aqueous-phase scission of the Si-N linkage of the cluster Si(NH2)F2-N(SiH3)2 (model for Si3N4) by HO2⁻, keeping the anion's O-O bond unbroken, 3 additional explicit H₂O, etchant at 1 mol L⁻¹, associative reaction path by ωB97M-V/SMD//B3LYP-D4 (remark: this method missed its lab check) => Gibbs energy of the reactant complex relative to the separated reactants (25 °C) 24.0 kJ/mol, Gibbs energy of the first intermediate relative to the separated reactants (adduct, 25 °C) -33.0 kJ/mol, Gibbs energy of the second transition state relative to the separated reactants (2 H transfers, 25 °C) 0.4 kJ/mol, Gibbs energy of the second intermediate relative to the separated reactants (adduct, 25 °C) -11.6 kJ/mol, Gibbs energy of the third intermediate relative to the separated reactants (adduct, 25 °C) -1.0 kJ/mol, Gibbs energy of the fourth intermediate relative to the separated reactants (adduct, 25 °C) -61.3 kJ/mol
oxidation by aqueous ClO⁻ of the Si–H bond in silicon modeled as a Si(SiH3)(OH)2–H cluster, explicit solvation by 3 extra waters, 1 molar etchant, oxidation in more than one elementary step by PBE0-D3(BJ)/SMD//B3LYP-D4 (remark: this method missed its lab check) => Gibbs energy of the reactant complex relative to the separated reactants (25 °C) 4.5 kJ/mol, Gibbs energy of the first transition state relative to the separated reactants (Si-O forms, 25 °C) 34.2 kJ/mol, Gibbs energy of the intermediate relative to the separated reactants (adduct, 25 °C) 29.4 kJ/mol, Gibbs energy of the second transition state relative to the separated reactants (H-O forms, Si-H breaks and O-Cl breaks, 25 °C) 53.7 kJ/mol, Gibbs energy of the product complex relative to the separated reactants (25 °C) -420.8 kJ/mol
reaction of H3O⁺(aq) with the SiO2 model cluster Si(OH)2F-OSi(OH)3 that hydrolyzes the Si–O bond, associative path, 1 extra explicit water, 1 M etchant by DLPNO-CCSD(T)/CBS//B3LYP-D4 plus ωB97M-V/SMD solvation (remark: this method missed its lab check; with so few waters the separated reactants lie too high, so the etchant seems too reactive) => Gibbs energy of the reactant complex relative to the separated reactants (25 °C) 28.2 kJ/mol, Gibbs energy of the first transition state relative to the separated reactants (Si-O forms, 25 °C) 64.7 kJ/mol, Gibbs energy of the first intermediate relative to the separated reactants (adduct, 25 °C) 63.6 kJ/mol, Gibbs energy of the second transition state relative to the separated reactants (H transfer, 25 °C) 93.4 kJ/mol, Gibbs energy of the second intermediate relative to the separated reactants (adduct, 25 °C) 92.0 kJ/mol, Gibbs energy of the third transition state relative to the separated reactants (H transfer, 25 °C) 95.2 kJ/mol
aqueous reaction Si(OH)2F-OH + H2PO4⁻ (Si–O bond scission), 3 additional explicit H₂O, etchant at 1 mol L⁻¹, associative reaction path by LC-ωPBE-D3(BJ)/SMD//B3LYP-D4 (remark: this method missed its lab check) => Gibbs energy of the reactant complex relative to the separated reactants (25 °C) -0.9 kJ/mol, Gibbs energy of the first transition state relative to the separated reactants (Si-O forms, 25 °C) 21.4 kJ/mol, Gibbs energy of the intermediate relative to the separated reactants (adduct, 25 °C) 6.0 kJ/mol, Gibbs energy of the second transition state relative to the separated reactants (Si-O breaks and H transfer, 25 °C) 26.3 kJ/mol, Gibbs energy of the product complex relative to the separated reactants (25 °C) -3.0 kJ/mol
the aqueous cleavage of the Si-O bond of Si(CH2CH2CF3)(CH3)2-OSiH3 (a cluster model of a silylated oxide or low-k film) by water, 3 further explicit waters, in pure water, associative path by LC-ωPBE-D3(BJ)/SMD//B3LYP-D4 (remark: this method missed its lab check) => Gibbs energy of the reactant complex relative to the separated reactants (25 °C) 25.0 kJ/mol, Gibbs energy of the first transition state relative to the separated reactants (Si-O forms, 25 °C) 151.9 kJ/mol, Gibbs energy of the intermediate relative to the separated reactants (adduct, 25 °C) 142.7 kJ/mol, Gibbs energy of the second transition state relative to the separated reactants (Si-O breaks and H transfer, 25 °C) 149.3 kJ/mol, Gibbs energy of the product complex relative to the separated reactants (25 °C) 32.2 kJ/mol
splitting of Hf(OH)F2-OHf(OH)3 (HfO2 model cluster) at the Hf–O bond by H2O2 (its O–O bond remaining unbroken) under aqueous conditions, 3 additional explicit H₂O, etchant at 1 mol L⁻¹, path starting with binding of the new group at the metal center by ωB97M-V/SMD//B3LYP-D4 (remark: this method missed its lab check; includes the metal's uptake of water; the metal may hold too few waters; forms with a further bridge, which can be much lower, were left out) => Gibbs energy of the reactant complex relative to the separated reactants (25 °C) -98.7 kJ/mol, Gibbs energy of the first transition state relative to the separated reactants (Hf-O forms, 25 °C) -80.7 kJ/mol, Gibbs energy of the first intermediate relative to the separated reactants (with the bond whole and a new group other than water on the metal, 25 °C) -115.3 kJ/mol, Gibbs energy of the second intermediate relative to the separated reactants (with the bond whole and a new group other than water on the metal, 25 °C) -140.1 kJ/mol, Gibbs energy of the third transition state relative to the separated reactants (Hf-O breaks, 25 °C) -72.6 kJ/mol, Gibbs energy of the product complex relative to the separated reactants (25 °C) -95.5 kJ/mol
the aqueous cleavage of the Al-N bond of Al(NH2)2(NH3)-NHAl(NH2)2(NH3) (a cluster model of AlN) by water, 3 further explicit waters, in pure water, hydrolysis by PBE0-D3(BJ)/SMD//B3LYP-D4 (remark: this method missed its lab check; includes the metal's uptake of water; the metal may hold too few waters; forms with a further bridge, which can be much lower, were left out) => Gibbs energy of the reactant complex relative to the separated reactants (25 °C) -186.2 kJ/mol, Gibbs energy of the transition state relative to the separated reactants (Al-N breaks, 25 °C) -153.8 kJ/mol, Gibbs energy of the product complex relative to the separated reactants (25 °C) -201.8 kJ/mol
aqueous cleavage of the Si-O bond of Si(OSiH3)2(O⁻)-OSiH3 (a cluster model of SiO2 in an alkali) by HF2⁻, 3 additional explicit H₂O, etchant at 1 mol L⁻¹, associative reaction path by ωB97M-V/SMD//B3LYP-D4 (remark: this method missed its lab check; continuum solvation is poor at so high a charge) => Gibbs energy of the reactant complex relative to the separated reactants (25 °C) -0.4 kJ/mol, Gibbs energy of the first transition state relative to the separated reactants (Si-F forms, 25 °C) 11.8 kJ/mol, Gibbs energy of the intermediate relative to the separated reactants (adduct, 25 °C) -8.2 kJ/mol, Gibbs energy of the second transition state relative to the separated reactants (Si-O breaks, 25 °C) 42.8 kJ/mol, Gibbs energy of the product complex relative to the separated reactants (25 °C) 8.7 kJ/mol
H3PO4-mediated aqueous cleavage of the Hf-O bond, doped/mixed HfO2 cluster model Hf(OH)3-OY(OH)2(H2O), 3 additional explicit H₂O, etchant at 1 mol L⁻¹, path starting with binding of the new group at the metal center by ωB97M-V/SMD//B3LYP-D4 (remark: this method missed its lab check; includes the metal's uptake of water; the metal may hold too few waters; forms with a further bridge, which can be much lower, were left out) => Gibbs energy of the reactant complex relative to the separated reactants (25 °C) -154.8 kJ/mol, Gibbs energy of the first transition state relative to the separated reactants (Hf-O forms, 25 °C) -129.6 kJ/mol, Gibbs energy of the first intermediate relative to the separated reactants (with the bond whole and a new group other than water on the metal, 25 °C) -196.1 kJ/mol, Gibbs energy of the second intermediate relative to the separated reactants (with the bond whole and a new group other than water on the metal, 25 °C) -164.7 kJ/mol, Gibbs energy of the third transition state relative to the separated reactants (Hf-O breaks, 25 °C) -154.3 kJ/mol, Gibbs energy of the product complex relative to the separated reactants (25 °C) -159.0 kJ/mol
aqueous oxidation of the Si-Sb bond of SiH2(OH)-SbH2 (a cluster model of antimony-doped silicon) by H2O2 with HF, 3 extra explicit H2O, preassociated etchant at 1 mol/L, concerted oxidation by PBE0-D3(BJ)/SMD//B3LYP-D4 (remark: this method missed its lab check) => Gibbs energy of the reactant complex relative to the separated reactants (25 °C) 11.6 kJ/mol, Gibbs energy of the transition state relative to the separated reactants (Si-O forms, Sb-O forms, Si-Sb breaks, O-O breaks and 3 H transfers, 25 °C) 81.0 kJ/mol, Gibbs energy of the product complex relative to the separated reactants (25 °C) -410.3 kJ/mol
wet-etch step in which HF in water breaks the Sc-O bond of the Sc2O3 cluster model Sc(OH)2(H2O)-OSc(OH)2(H2O), 3 additional explicit H₂O, etchant at 1 mol L⁻¹, path starting with binding of the new group at the metal center by r2SCAN-D4/SMD//B3LYP-D4 (remark: this method missed its lab check; includes the metal's uptake of water; the metal may hold too few waters; forms with a further bridge, which can be much lower, were left out) => Gibbs energy of the reactant complex relative to the separated reactants (25 °C) -91.1 kJ/mol, Gibbs energy of the first transition state relative to the separated reactants (Sc-F forms, 25 °C) -70.7 kJ/mol, Gibbs energy of the intermediate relative to the separated reactants (with the bond whole and a new group other than water on the metal, 25 °C) -119.4 kJ/mol, Gibbs energy of the second transition state relative to the separated reactants (Sc-O breaks, 25 °C) -85.4 kJ/mol
the aqueous cleavage of the Si-N bond of Si(CH3)(NH2)2-NHSiH3 (a cluster model of SiCN) by H2F3⁻, 3 further explicit waters, etchant at 1 mol/L, associative path by r2SCAN-D4/SMD//B3LYP-D4 (remark: this method missed its lab check) => Gibbs energy of the reactant complex relative to the separated reactants (25 °C) -18.9 kJ/mol, Gibbs energy of the first transition state relative to the separated reactants (Si-F forms, 25 °C) 9.9 kJ/mol, Gibbs energy of the first intermediate relative to the separated reactants (adduct, 25 °C) -42.2 kJ/mol, Gibbs energy of the second transition state relative to the separated reactants (2 H transfers, 25 °C) -38.3 kJ/mol, Gibbs energy of the second intermediate relative to the separated reactants (adduct, 25 °C) -53.0 kJ/mol, Gibbs energy of the third transition state relative to the separated reactants (Si-F forms, 25 °C) -14.1 kJ/mol
the aqueous cleavage of the Si-Si bond of Si(NH2)3-SiH3 (a cluster model of silicon-rich nitride) by water, 3 further explicit waters, in pure water, associative path by ωB97M-V/SMD//B3LYP-D4 (remark: this method missed its lab check) => Gibbs energy of the reactant complex relative to the separated reactants (25 °C) 14.6 kJ/mol, Gibbs energy of the first transition state relative to the separated reactants (Si-O forms and H transfer, 25 °C) 73.0 kJ/mol, Gibbs energy of the first intermediate relative to the separated reactants (adduct, 25 °C) -5.6 kJ/mol, Gibbs energy of the second transition state relative to the separated reactants (Si-Si breaks, 25 °C) 40.7 kJ/mol, Gibbs energy of the second intermediate relative to the separated reactants (with the bond broken and a new group on the center, 25 °C) 17.6 kJ/mol, Gibbs energy of the third transition state relative to the separated reactants (H transfer, 25 °C) 27.1 kJ/mol
reaction of H3O⁺(aq) with the SiCN model cluster SiF3-NHCH3 that hydrolyzes the Si–N bond, 3 additional explicit H₂O, etchant at 1 mol L⁻¹, associative reaction path by ωB97M-V/C-PCM//B3LYP-D4 (remark: this method missed its lab check; probably too high, as the hydronium must stay beside the bond) => Gibbs energy of the reactant complex relative to the separated reactants (25 °C) 44.9 kJ/mol, Gibbs energy of the first transition state relative to the separated reactants (Si-O forms, 25 °C) 38.0 kJ/mol, Gibbs energy of the first intermediate relative to the separated reactants (adduct, 25 °C) -21.4 kJ/mol, Gibbs energy of the second transition state relative to the separated reactants (H transfer, 25 °C) -19.5 kJ/mol, Gibbs energy of the second intermediate relative to the separated reactants (adduct, 25 °C) -24.9 kJ/mol, Gibbs energy of the third transition state relative to the separated reactants (Si-N breaks and H transfer, 25 °C) 24.9 kJ/mol
Sn–O bond cleavage in Sn(OH)3-OSn(OH)3 (a cluster model of SnO2) by HF2⁻ in aqueous solution, 4 additional explicit H₂O, etchant at 1 mol L⁻¹, path starting with binding of the new group at the metal center by ωB97M-V/C-PCM//B3LYP-D4 (remark: this method missed its lab check; includes the metal's uptake of water; the metal may hold too few waters; forms with a further bridge, which can be much lower, were left out) => Gibbs energy of the reactant complex relative to the separated reactants (25 °C) -114.1 kJ/mol, Gibbs energy of the first transition state relative to the separated reactants (Sn-F forms and H transfer, 25 °C) -92.6 kJ/mol, Gibbs energy of the first intermediate relative to the separated reactants (with the bond whole and a new group other than water on the metal, 25 °C) -156.4 kJ/mol, Gibbs energy of the second transition state relative to the separated reactants (Sn-F forms and H transfer, 25 °C) -121.2 kJ/mol, Gibbs energy of the second intermediate relative to the separated reactants (with the bond whole and a new group other than water on the metal, 25 °C) -176.0 kJ/mol, Gibbs energy of the third transition state relative to the separated reactants (Sn-O breaks, 25 °C) -126.2 kJ/mol
aqueous cleavage of the Ga-O bond of Ga(OH)2(H2O)-OSn(OH)3 (a cluster model of an oxide of In, Ga, Zn or Sn, such as IGZO or ITO) by oxalic acid, 3 additional explicit H₂O, etchant at 1 mol L⁻¹, path starting with binding of the new group at the metal center by ωB97M-V/C-PCM//B3LYP-D4 (remark: this method missed its lab check; includes the metal's uptake of water; the metal may hold too few waters; forms with a further bridge, which can be much lower, were left out) => Gibbs energy of the reactant complex relative to the separated reactants (25 °C) -79.3 kJ/mol, Gibbs energy of the first transition state relative to the separated reactants (Ga-O forms, 25 °C) -79.9 kJ/mol, Gibbs energy of the first intermediate relative to the separated reactants (with the bond whole and a new group other than water on the metal, 25 °C) -97.0 kJ/mol, Gibbs energy of the third transition state relative to the separated reactants (Ga-O breaks, 25 °C) -82.7 kJ/mol